First-principles data

formula, symmetry, observed, theory, remark, result
Fe-Ni compound Fe3Ni, P2/m, -, r²SCAN, -, bulk modulus 187 GPa
Sc-Mg-Cu-Ag compound Sc5Mg2Cu2Ag, P4/mbm, -, r²SCAN, -, DOS(E_F) 0.92 per eV per atom
WSb2O6, Aea2, "WSb2O6 (tungstibite, P21212): refractive index = 2.285 (single crystal, at 589 nm, least principal value)", r2SCAN shifted to the HSE06 gap, -, refractive index in the long-wavelength limit 2.31; ε_∞ 5.34; 589 nm refractive index 2.43; optical birefringence (λ → ∞) 0.119; optical birefringence at 589 nm 0.162; absorption threshold for vertical transitions at α = 1 μm⁻¹ 3.36 eV
potassium sodium manganese chloride (KNaMnCl4), P2_1/m, -, r2SCAN+U+rVV10, -, volume 26.6 A^3/atom
Na5P3O10, C2/c, -, HSE, -, calculated minimum direct band gap 6.72 eV; calculated E_g^SOC 6.58 eV
MnAuTe4, P2/m, -, r2SCAN+rVV10, "metallic, and in good metals electrons carry most of the heat", Pugh's ductility index (B/G) 1.51; v_l 2.81 km/s; transverse sound velocity 1.67 km/s; mean sound velocity v_m 1.85 km/s; Debye characteristic temperature 182 K; minimum phonon thermal conductivity 0.37 W/m·K
yttrium phosphide (YP2), P2_1/c, -, r²SCAN, -, Re(ε) at 633 nm 17; imaginary permittivity ε″ at 633 nm 12
Ti-W compound Ti3W, P2_1/m, -, r²SCAN, "metallic, and in good metals electrons carry most of the heat", Pugh's ductility index (B/G) 2.91; v_l 4.98 km/s; transverse sound velocity 2.41 km/s; mean sound velocity v_m 2.71 km/s; Debye characteristic temperature 315 K; minimum phonon thermal conductivity 0.83 W/m·K
Sr3AlSb3, Pnma, -, r2SCAN+rVV10, -, 3p orbital population per Al atom (occupied states) 2.1; 5s orbital population per Sb atom (occupied states) 1.7; DOS-weighted average of E − E_VBM over occupied Sb 5s states -8.77 eV; 5p orbital population per Sb atom (occupied states) 4.5; DOS-weighted average of E − E_VBM over occupied Sb 5p states -1.72 eV
In-Sn-Bi compound In2SnBi, Pmmn, -, r2SCAN+rVV10, -, (ρλ)_max (worst transport axis) 16.6 ×10⁻¹⁶ Ω m²
Ca-Mg-Cu compound CaMg3Cu2, P6/mmm, -, r²SCAN, -, mean Bader effective charge Q_B of Ca 1.37 e; mean Bader effective charge Q_B of Mg 1.21 e; mean Bader effective charge Q_B of Cu -2.51 e
FeI2Br, Imm2, -, r2SCAN+U+rVV10, -, Bader volume averaged over Fe sites 12.5 Å3; Bader volume averaged over I sites 43.3 Å3; Bader volume averaged over Br sites 37.6 Å3
Ba-Pd-Bi compound BaPdBi2, Cmmm, -, r2SCAN+rVV10, -, wavelength of the dip in R(λ) 390 nm; R at the reflectance dip 35 %
cerium rhodium arsenide (CeRh2As2), P4/nmm, -, r²SCAN, -, "plasma energy ħω_p 2.90 eV; rms band velocity at the Fermi level 3.12 ×10⁵ m/s; ρλ 19.9 ×10⁻¹⁶ Ω m²; ħω_p,min 2.19 eV; ω_p,max 3.20 eV; ρ_0λ along the best axis 16.2 ×10⁻¹⁶ Ω m²"
K2CdPu3O12, P2/c, -, HSE, -, calculated minimum direct band gap 2.66 eV
rubidium thallium chromium bromide (RbTl2CrBr6), R-3, -, r2SCAN+U+rVV10, -, magnetization 0.10 T